[HSE06@PBE] silver indium molybdate [I-4]: calculated energy gap = 2.58 eV; vs measured: AgInMo2O8 (phase not stated): optical gap = 2.25 eV (powder, nanostructure, hydrothermal nanosheets, UV-vis diffuse reflectance)
[PBE] TiYSc2O6 [R32], external pressure of 15 GPa: calculated energy gap = 0.00 eV